Computed values

Q: What does HSE06 ΔSCF on r²SCAN+rVV10 geometries give for a surface Hf atom (bonded to 5 O, and to O of the adsorbate; 1.5 Å below the adsorbate-free surface's top heavy atom) beside intact adsorbed HCHO on hydroxylated monoclinic HfO2(-111), with 2.3 terminal OH and 2.3 bridging OH per nm² (coverage 0.76 per nm²) (remark: its lab check passed, but had no case like this; a bond of the surface opens; less sure for a transition metal in a compound)?
A: The hafnium 4f7/2 core-electron binding energy shift (ΔCEBE) from the same level in the substrate is -0.09 eV.